First-principles data

crystal  symmetry  theory  E_form [eV/atom]  experiment
Ra2SrO6  No. 12  HSE  -1.80  -
UTl6O12  No. 148  GGA-PBEsol  -1.20  -
BiPbO2I  No. 62  r2SCAN+rVV10  -1.26  -
Os3Ta2Y  No. 123  r²SCAN  -0.37  -
Ru2La2I  No. 194  r2SCAN+rVV10  -0.68  -
SrCsSb  No. 129  HSEsol  -0.92  -
Y2SrTe4  No. 166  GGA-PBE  -1.48  -
CuBr  No. 87  r2SCAN+D4  -0.22  CuBr (A): formation enthalpy = -25 kcal/mol (298 K)